DFT results

## NdSb5O12 (space group R-3m, no. 166)
r2SCAN meta-GGA results
crystallographic density D_x: 6.26 g/cc
ΔE vs. competing phases: -7 meV/atom

## La5BiTe4 (space group I4/mmm, no. 139)
r²SCAN+rVV10 results
crystallographic density D_x: 6.83 g/cc
ΔE vs. competing phases: 3 meV/atom
atomisation energy per atom: 5.09 eV atom⁻¹
DOS at the Fermi level: 0.62 per eV per atom

## Pd4S (space group P-421c, no. 114)
r2SCAN meta-GGA results
crystallographic density D_x: 10.20 g/cc
ΔE vs. competing phases: -2 meV/atom
atomisation energy per atom: 4.09 eV atom⁻¹
DOS at the Fermi level: 0.49 per eV per atom
measured: density = 10.27 g/cm³ (single crystal, 298 K)

## baddeleyite-type TiO2 (space group P21/c, no. 14)
r2SCAN meta-GGA results
crystallographic density D_x: 4.57 g/cc
ΔE vs. competing phases: 41 meV/atom
atomisation energy per atom: 6.74 eV atom⁻¹
measured: density = 4.72 g/cm³ (akaogiite); TiO2 (phase not stated): cohesive energy = 6.59 eV per atom (atomization enthalpy at 298 K, from measured heats, thermochemical cycle)

## Hf4Pd5Sn4 (space group P-43m, no. 215)
r2SCAN meta-GGA results
crystallographic density D_x: 10.93 g/cc
ΔE vs. competing phases: 65 meV/atom
atomisation energy per atom: 5.24 eV atom⁻¹
DOS at the Fermi level: 0.23 per eV per atom

## Cs2HgBr3Cl (space group Pnma, no. 62)
r²SCAN+rVV10 results
crystallographic density D_x: 4.59 g/cc
ΔE vs. competing phases: 23 meV/atom
atomisation energy per atom: 2.65 eV atom⁻¹

## MoTcAlB2 (space group Cmcm, no. 63)
r2SCAN meta-GGA results
crystallographic density D_x: 7.50 g/cc
ΔE vs. competing phases: 6 meV/atom
atomisation energy per atom: 6.09 eV atom⁻¹
DOS at the Fermi level: 0.24 per eV per atom

## Tl2AgAl3Si3O12 (space group P3, no. 143)
r2SCAN meta-GGA results
crystallographic density D_x: 4.75 g/cc
ΔE vs. competing phases: 32 meV/atom
atomisation energy per atom: 5.77 eV atom⁻¹

## Li4ZnGa2 (space group R-3m, no. 166)
r2SCAN meta-GGA results
crystallographic density D_x: 3.76 g/cc
atomisation energy per atom: 2.20 eV atom⁻¹
DOS at the Fermi level: 0.178 per eV per atom

## LuCu2O4 (space group I41/a, no. 88)
r²SCAN+U results
crystallographic density D_x: 8.23 g/cc
ΔE vs. competing phases: -34 meV/atom

## Pt3SnO8 (space group P2/m, no. 10)
r2SCAN meta-GGA results
crystallographic density D_x: 9.64 g/cc
ΔE vs. competing phases: 48 meV/atom
atomisation energy per atom: 4.47 eV atom⁻¹

## NbSe2I2 (space group C2/m)
r²SCAN+rVV10 results
crystallographic density D_x: 5.50 g/cc
ΔE vs. competing phases: -26 meV/atom
atomisation energy per atom: 3.67 eV atom⁻¹

## Na2S3 (space group C2/c, no. 15)
r²SCAN+rVV10 results
crystallographic density D_x: 2.15 g/cc
atomisation energy per atom: 3.11 eV atom⁻¹

## In4Te2S (space group Pnnm, no. 58)
r²SCAN+rVV10 results
crystallographic density D_x: 6.00 g/cc
ΔE vs. competing phases: 34 meV/atom
atomisation energy per atom: 3.09 eV atom⁻¹

## LiSiC2 (space group I-4m2, no. 119)
r2SCAN meta-GGA results
crystallographic density D_x: 1.61 g/cc
ΔE vs. competing phases: 606 meV/atom
atomisation energy per atom: 4.96 eV atom⁻¹

## LiSr3CeMgCd4As7 (space group R3m, no. 160)
DFT (PBEsol) results
crystallographic density D_x: 5.56 g/cc
ΔE vs. competing phases: 23 meV/atom

## Sc2VMoC4 (space group P63/mmc, no. 194)
r2SCAN meta-GGA results
crystallographic density D_x: 5.43 g/cc
atomisation energy per atom: 6.66 eV atom⁻¹
DOS at the Fermi level: 0.394 per eV per atom

## ordered Ge0.875Si0.125 (space group P-43m, no. 215)
r2SCAN meta-GGA results
crystallographic density D_x: 4.96 g/cc
ΔE vs. competing phases: 4 meV/atom
atomisation energy per atom: 3.97 eV atom⁻¹

## TiTaWSb (space group Pmmm, no. 47)
r2SCAN meta-GGA results
crystallographic density D_x: 12.81 g/cc
ΔE vs. competing phases: 207 meV/atom
atomisation energy per atom: 5.92 eV atom⁻¹
DOS at the Fermi level: 0.35 per eV per atom

## CdSb2 (space group Pna21, no. 33)
r2SCAN meta-GGA results
crystallographic density D_x: 5.47 g/cc
ΔE vs. competing phases: 1 meV/atom
atomisation energy per atom: 2.12 eV atom⁻¹

## TiPdPb (space group Pnma, no. 62)
DFT (PBEsol) results
crystallographic density D_x: 9.97 g/cc
ΔE vs. competing phases: 79 meV/atom
DOS at the Fermi level: 0.13 per eV per atom

## BiScSe3 (space group P21/m)
r²SCAN+rVV10 results
crystallographic density D_x: 5.95 g/cc
ΔE vs. competing phases: 35 meV/atom
atomisation energy per atom: 4.15 eV atom⁻¹

## AgAuSiSe3 (space group P21/c, no. 14)
r²SCAN+rVV10 results
crystallographic density D_x: 6.04 g/cc
ΔE vs. competing phases: 73 meV/atom
atomisation energy per atom: 3.55 eV atom⁻¹

## LiLaSn (space group F-43m, no. 216)
r2SCAN meta-GGA results
crystallographic density D_x: 5.43 g/cc
atomisation energy per atom: 3.56 eV atom⁻¹
DOS at the Fermi level: 0.108 per eV per atom

## orthorhombic Sc2Mo3O12
r2SCAN meta-GGA results
crystallographic density D_x: 3.06 g/cc
ΔE vs. competing phases: -67 meV/atom
atomisation energy per atom: 6.14 eV atom⁻¹

## Rb7Na3Er4(IO3)F21 (space group R3m, no. 160)
r²SCAN+rVV10 results
crystallographic density D_x: 4.80 g/cc
ΔE vs. competing phases: 38 meV/atom

## KBa3Ti2Ta2O12 (space group P-4m2, no. 115)
r2SCAN meta-GGA results
crystallographic density D_x: 7.02 g/cc
ΔE vs. competing phases: 3 meV/atom
atomisation energy per atom: 6.57 eV atom⁻¹
DOS at the Fermi level: 0.21 per eV per atom

## In2Mo2O7 (space group I-4, no. 82)
r²SCAN+U results
crystallographic density D_x: 6.68 g/cc
ΔE vs. competing phases: 92 meV/atom

## WRu2 (space group Pnma, no. 62)
r2SCAN meta-GGA results
crystallographic density D_x: 14.95 g/cc
atomisation energy per atom: 6.83 eV atom⁻¹
DOS at the Fermi level: 1.104 per eV per atom

## Li3Pt2In3 (space group P-4m2, no. 115)
r2SCAN meta-GGA results
crystallographic density D_x: 9.36 g/cc
ΔE vs. competing phases: 9 meV/atom
atomisation energy per atom: 3.54 eV atom⁻¹
DOS at the Fermi level: 0.29 per eV per atom

## Pt5Al2O4 (space group R-3m, no. 166)
r2SCAN meta-GGA results
crystallographic density D_x: 13.82 g/cc
ΔE vs. competing phases: 28 meV/atom
DOS at the Fermi level: 0.30 per eV per atom

## YBiO4 (space group P2/c, no. 13)
r2SCAN meta-GGA results
crystallographic density D_x: 7.61 g/cc
ΔE vs. competing phases: -7 meV/atom
atomisation energy per atom: 5.14 eV atom⁻¹